Q: What does LC-ωPBE-D3(BJ)/SMD//B3LYP-D4 give for the hydrolysis of the Si-Si bond in SiH(SiH3)F-SiH3 (a cluster model of silicon) in aqueous solution (associative route in pure H₂O, 3 explicit waters in addition to the reactants) (remark: this method missed its lab check; the change with temperature is unreliable)?
A: The log10 of the Eyring rate per bond in s⁻¹ (80 °C, in pure water) is -3.3 and the log10 of the Eyring rate per bond in s⁻¹ (160 °C, in pure water) is -1.7.

Task: estimate the ωB97M-V/C-PCM//B3LYP-D4 result for the aqueous cleavage of the Si-N bond of Si(NH2)2-NH in the ring Si(NH2)2NH(SiH2NH)2 (a cluster model of silicon nitride) by water (associative route in pure H₂O, 3 explicit waters in addition to the reactants) (remark: this method missed its lab check; the change with temperature is unreliable; ωB97M-V's Si-N barriers are far below those from measured etch rates).
Answer: log10 of the Eyring rate per bond in s⁻¹ (80 °C, in pure water) -0.7 and log10 of the Eyring rate per bond in s⁻¹ (160 °C, in pure water) 0.2

Q: What does r2SCAN-D4/SMD//B3LYP-D4 give for acid hydrolysis of the Ta–O bond in the Ta2O5 cluster model TaO(OH)2-OTaO(OH)2 by aqueous H3O⁺ (no further explicit waters, etchant at 1 mol/L, hydrolysis) (remark: this method missed its lab check; the change with temperature is unreliable; the metal has fewer neighbors than in many solids, so may react far more easily than its film; the metal may hold too few waters; with so few waters the separated reactants lie too high, so the etchant seems too reactive; ωB97M-V's barriers on metals are below measured ones; forms with a further bridge, which can be much lower, were left out)?
A: The log10 of the Eyring rate per bond in s⁻¹ (80 °C, 1 mol/L of etchant) is 4.3 and the log10 of the Eyring rate per bond in s⁻¹ (160 °C, 1 mol/L of etchant) is 5.9.

Task: estimate the LC-ωPBE-D3(BJ)/SMD//B3LYP-D4 result for HF-induced splitting of Ge(OH)3-SnH3 (GeSn model cluster) at its Ge–Sn bond under aqueous conditions (with 3 extra explicit water molecules and 1 M etchant, via an associative route) (remark: this method missed its lab check; the change with temperature is unreliable).
Answer: log10 of the Eyring rate per bond in s⁻¹ (80 °C, 1 mol/L of etchant) -10.1